* WOF4* → WF4* + O* on W-precovered, Si-terminated tetragonal WSi2(112) (18.5 W/nm²), 1.24 nm² cell: rev-vdW-DF2 (remark: the barrier may be too high, as the path starts above the reactants' lowest state; the surface itself rearranges; the layer is metastable; further bonds break past the saddle) TS W···O distance (bond cleavage) 2.83 angstrom, TS imaginary mode frequency with a frozen slab (absolute value) 74 cm⁻¹, net atomic Bader charges summed over the adsorbate in the transition state -2.22 e, zero-point energy contribution to the forward activation barrier -0.02 eV